Computed values

Q: What does PBEsol+SOC give for a (001) film of Ta2Rh2In (about 8 Å thick (on the ordered crystal's own axes), with Mo for the outermost Ta)?
A: The electron work function is 4.33 eV.

Q: What does r²SCAN+SOC give for the (100) BaLaAu4 surface (I-4m2) (8.4 Å thick layer)?
A: The D(E) averaged from about 0.2 eV below to about 0.2 eV above EF is 0.504 states/eV per atom.

Q: What does GGA-PBEsol give for a slab cut parallel to the (101) plane of GdCo2B2 (approximately 10 Å thick)?
A: The calculated band gap is 0.00 eV.

Q: What does GGA-PBEsol give for Co substituting for Ni in Mn3Ni (Fmmm) (1 in 8) (remark: doubtful)?
A: The substitution energy is -0.01 eV.

Task: estimate the optB88-vdW result for the (11-20) surface of CoNiCu2 (R-3m) (4.9 Å film).
Answer: D(E) averaged from about 0.2 eV below to about 0.2 eV above EF 1.068 states/eV per atom, spin polarisation of the electronic states near the Fermi level -63.21 % and maximum site-projected spin moment 1.810 Bohr magnetons

Task: estimate the r²SCAN+D4 result for neutral boron on the gallium site (B(Ga)) in GaAl2BAs4 (Pmm2) (64-atom host supercell).
Answer: calculated largest gap near EF 0.944 eV and calculated HOMO-LUMO gap 0.944 eV

Q: What does GGA-PBEsol give for the (001) Rh8Co surface (I4/mmm) (3.7 Å thick layer) (remark: not the ground state)?
A: The electron work function is 5.23 eV.

Task: estimate the PET-OMAD-S (machine-learned potential) result for a neutral palladium monovacancy (V(Pd)) in Li2PdSb (F-43m) (supercell size: 32 atoms, reference: pure elements).
Answer: energy of formation 1.35 eV